First-principles data

Crystal & Space group & Method & Result \\
\hline
wurtzite-derived Mg$_2$SbN$_3$ & - & PBEsol & effective mass of electrons 0.19 m0 \\
MgGa$_2$Se$_4$ & No. 111 & PET-OMAD-S (machine-learned potential) & C44 22.39 GPa; max. Γ phonon freq. (computed cell) 297.3 cm⁻¹; ν (Hill average) 0.288; isotropic aggregate V$_P$ 3.793 km s⁻¹; polycrystalline shear wave velocity 2.071 km s⁻¹; Debye temperature from elastic constants 235.8 K \\